Simulation summary

Ag3Sn4 (R-3m) by LDA -> density of states within about 0.2 eV of the Fermi level 0.450 states/eV per atom
gallium antimonide (R3̄m), under uniaxial strain of -1% in the [0001] direction by HSE12s -> calculated band gap 0.51 eV [experiment: unstrained GaSb (phase not stated): band gap = 0.7 eV (direct, Γ15v-Γ1c transition)]
In₄B₂As₃Sb₃ (P3m1) by r2SCAN+SOC (remark: doubtful) -> density of states within about 0.4 eV of the Fermi level 0.150 states/eV per atom
Ti₂GeC (R3̄m) by r²SCAN -> Drude plasma energy (mean over directions) 4.527 eV, Drude plasma energy (in the basal plane) 4.869 eV, Drude plasma energy (along c) 3.750 eV, resistivity times mean free path, ρλ (mean over directions) 11.82 10⁻¹⁶ Ω m², resistivity times mean free path, ρλ (in the basal plane) 10.65 10⁻¹⁶ Ω m², resistivity times mean free path, ρλ (along c) 15.16 10⁻¹⁶ Ω m²
MnIr₃ (P4/mmm) by LDA (remark: not the ground state) -> magnetic moment 0.00 μB/atom
Si₃Ni₂ (I4/mmm) by PET-OMat-S (machine-learned potential) -> lowest optical phonon at the zone centre (negative if imaginary) 125.8 cm⁻¹
TlSe-type In₀.₅Ga₀.₅Te by vdW-DF3-opt1 (remark: without LO-TO splitting) -> highest zone-center phonon 213 cm-1
Ti₆Zn₂As (P6̄2m) by PET-OMAD-S (machine-learned potential) (remark: without LO-TO splitting) -> highest zone-center phonon 304 cm-1
Na₃Li₃TePo₂ (Imm2), under uniaxial strain of +2.25% in the [001] direction by r²SCAN -> lattice constant a 4.973 Å, lattice constant b 14.90 Å, lattice constant c 7.230 Å, density 3.938 g/cm³, mean distance to the nearest neighbour 3.045 Å, shortest distance from Na to its first shell of neighbours 3.037 Å
MgGeSe₂ (R3̄m) by GGA-PBEsol -> density 4.979 g/cm³, mean distance to the nearest neighbour 2.756 Å, lattice constant a 3.926 Å, lattice constant c 19.11 Å, mean distance from the Se site to its 6 nearest neighbours 2.770 Å
K₂PbSnSb₂ (P3m1) by LDA (remark: doubtful: the gap is so narrow that the bands may be inverted) -> hole mass (harmonic mean over directions) 0.226 m_e
Pb₄Si₃C (P3m1) by MS2 -> formation energy 0.90 eV/atom
Ti₃Sn (Pm3̄n) by GGA-PBEsol -> formation energy -0.35 eV/atom
Ga₅AlPBi₅ (P3m1) by LDA (remark: doubtful: it includes the strain energy of another functional's geometry) -> formation energy 0.05 eV/atom
cubic Laves phase CaAl₂ by HSE06 -> density of states within about 0.2 eV of the Fermi level 0.415 states/eV per atom
CsRbAuAs (Ama2) by GGA-PBEsol (remark: doubtful) -> electron effective mass 0.45 m_e
Lu₃LiAl₂ (P4/mmm) by HSE06 -> bulk modulus 50 GPa
Sc₃Y₂GaN₆ (P3m1) by PET-MAD-S 1.6 (machine-learned potential) (remark: without LO-TO splitting) -> highest zone-center phonon 756 cm-1
Ag₂Rh₅ (I4/mmm) by GGA-PBEsol -> lowest optical phonon at the zone centre (negative if imaginary) 70.14 cm⁻¹
CoPdNi₂N (P4/mmm) by HSE06 -> volume 11.3 Å³/atom
TiP (Fm-3m), on the lattice of AlP by rSCAN -> density of states within about 0.2 eV of the Fermi level 0.679 states/eV per atom, mean Fermi velocity 5.112 10⁵ m/s
RbNaSe (P4/nmm) by r²SCAN -> lattice constant a 4.870 Å, lattice constant c 7.856 Å, density 3.341 g/cm³, mean distance to the nearest neighbour 3.116 Å
TlCdRhI₆ (P312) by GGA-PBEsol -> lowest optical phonon at the zone centre (negative if imaginary) 10.37 cm⁻¹
LiYAl₄ (P3̄m1) by GGA-PBEsol -> resistivity at 300 K 34.6 μΩ cm